## ScAsSe (Pnma)
HISS results
calculated band-gap energy: 0.60 eV

## Co₈N (Fm-3m)
HSE06 hybrid DFT results
calculated band-gap energy: 0.00 eV

## YTiNbIr2 (I-4m2), (100) surface, 8.6 Å film
r2SCAN meta-GGA results
calculated band-gap energy: 0.00 eV

## Fe₂Pd₈Sb (001) (C2/m), 11.8 Å thick layer
HSE06 hybrid DFT results
calculated band-gap energy: 0.00 eV

## Y₃Zn₂Ga, (110) slab, approximately 8 Å thick
HSEsol results
calculated band-gap energy: 0.00 eV

## Ba₂Ag₄SnGe₃ (Amm2)
HSE06 hybrid DFT results
calculated band-gap energy: 0.00 eV

## NaIO₃ (sodium iodate) (Pnma), (100) face, 12.8 Å thick layer
HSEsol results
calculated band-gap energy: 4.96 eV

## Ni₂InGa₂, (10-10) slab, ca. 11 Å thick, in the ordered crystal's own setting, outermost Ga sites occupied by Al
HSE06 hybrid DFT results
calculated band-gap energy: 0.00 eV

## SrSn₂Se₃ (10-10) (P-3m1), 11.1 Å thick layer
GW (G0W0@r²SCAN) results
calculated band-gap energy: 1.39 eV

## W₂Mo₅ (I4/mmm)
HSE06 hybrid DFT results
calculated band-gap energy: 0.00 eV

## Ta₃Mo (Immm)
HSE06 hybrid DFT results
calculated band-gap energy: 0.00 eV

## monoclinic germanium dioxide (001), 7.0 Å thick layer
HSE06 hybrid DFT results
calculated band-gap energy: 4.12 eV
observed: bulk GeO2 (rutile, P42/mnm): band gap = 4.68 eV